Simulation summary

BaCuScSeTe2 in Cmcm, orthorhombic, Ba vacancy by HSE => (0/-1) acceptor level above the valence band 0.01 eV, (0/-1) acceptor level below the conduction band 1.00 eV, (-1/-2) double acceptor level above the valence band 0.06 eV, (-1/-2) double acceptor level below the conduction band 0.96 eV
bismuth telluride in C2/m, monoclinic, substitutional Sn on the Bi site, lattice site 4i, frac. coords [0.23, 0, 0.69] by HSE => (+1/-1) transition level above the valence band 0.32 eV, (+1/-1) transition level below the conduction band 0.22 eV
bixbyite In2O3 in Ia-3, In vacancy by HSE (remark: the host may rearrange around v_In(+1)) => (+1/0) donor level above the valence band 0.83 eV, (+1/0) donor level below the conduction band 1.78 eV
YAM (YAM), substitutional Mg on the Al site, 4e Wyckoff site, (x, y, z) = (0.35, 0.68, 0.89) by r²SCAN with HSE06 band edges => (0/-1) acceptor level above the valence band 1.53 eV, (0/-1) acceptor level below the conduction band 4.51 eV
diamond cubic silicon, F at an interstitial site next to substitutional Ge by HSE => (+1/-1) transition level above the valence band 0.77 eV, (+1/-1) transition level below the conduction band 0.37 eV
pentacene in P21, monoclinic, substitutional B on the C site, at (0.18, 0.66, 0.23), Wyckoff 2a by HSE => (0/-1) acceptor level above the valence band 1.13 eV, (0/-1) acceptor level below the conduction band 1.83 eV
GeInLaS4 in P21, monoclinic, H at an interstitial site by r²SCAN+rVV10 with HSE06 band edges => (+1/-1) transition level above the valence band 1.28 eV, (+1/-1) transition level below the conduction band 0.89 eV
orthorhombic strontium hafnate in Pnma, orthorhombic, O vacancy, 4c lattice site at (0.48, 0.25, 0.57) in reduced coordinates by r²SCAN with HSE06 band edges (remark: further charges may be stable) => (+2/+1) double donor level above the valence band 3.55 eV, (+2/+1) double donor level below the conduction band 2.30 eV, (+1/0) donor level above the valence band 4.47 eV, (+1/0) donor level below the conduction band 1.39 eV
CdMg3Te4 in P-4m2, tetragonal, substitutional Li on the Mg site, crystallographic site 2f, (x, y, z) = (0.5, 0.5, 0.25) by r²SCAN+rVV10 with HSE06 band edges (remark: further charges may be stable) => (0/-1) acceptor level above the valence band 0.55 eV, (0/-1) acceptor level below the conduction band 2.22 eV
cubic yttrium oxide, O vacancy next to substitutional Hf on the Y site by HSE => (+3/+2) triple donor level above the valence band 2.89 eV, (+3/+2) triple donor level below the conduction band 2.77 eV, (+2/+1) double donor level above the valence band 3.79 eV, (+2/+1) double donor level below the conduction band 1.87 eV, (+1/0) donor level above the valence band 5.05 eV, (+1/0) donor level below the conduction band 0.60 eV
SrNb2O4 in Pbcm, Cl on O's site, site 4d at 0.49 0.65 0.25 by r²SCAN with HSE06 band edges (remark: further charges may be stable) => (0/-1) acceptor level above the valence band 0.88 eV, (0/-1) acceptor level below the conduction band 1.01 eV
F5GaIn2 in C2/c, monoclinic, F vacancy, on the 8f position with (x, y, z) = (0.06, 0.31, 0.16) by HSE => (+1/-1) transition level above the valence band 2.05 eV, (+1/-1) transition level below the conduction band 0.86 eV